Calculated properties

Ga2LuNi in Cmcm by r²SCAN => enthalpy of formation -0.7 eV/atom
titanium triselenide in P2_1/m by rev-vdW-DF2 => enthalpy of formation -0.9 eV/atom
CuRhTe4 in P21/c by r²SCAN => enthalpy of formation -0.3 eV/atom
ThCu2Al5 in Immm by r²SCAN => enthalpy of formation -0.4 eV/atom
MnGaAl2 in P42/mnm by r²SCAN => enthalpy of formation -0.1 eV/atom
Ag5Ba in P6/mmm by PBEsol => enthalpy of formation -0.2 eV/atom
AsBi7Lu8O32 in C2 by r2SCANh => enthalpy of formation -2.2 eV/atom
Pr2CuAg in P4/mmm by r²SCAN => enthalpy of formation -0.2 eV/atom
Tb3Pt4Si4 in Immm by r²SCAN => enthalpy of formation -1.2 eV/atom
SbSc2Se in Pmmn by r2SCAN+rVV10 => enthalpy of formation -1.5 eV/atom
MgSc2Th in P4/mmm by r²SCAN => enthalpy of formation 0.0 eV/atom
Fe3Li5O10Ti2 in P1 by r2SCAN+U => enthalpy of formation -2.4 eV/atom